According to r²SCAN, ScZr2Co2 in P4/mbm has a maximum magnon propagation speed of 160 km/s.